Computed values

gaseous Pt(CO)3(py), name: tricarbonyl(pyridine)platinum / ωB97X-D3(BJ) / Pt(center)–C(ligand) distance: 1.938 Å / r(Pt-N): 2.481 Å / minimum bond angle θ(C–Pt–C): 116 deg / largest carbon–platinum–carbon bond angle: 117 deg / minimum bond angle θ(C–Pt–N): 101 deg / maximum C–Pt–N valence angle: 102 deg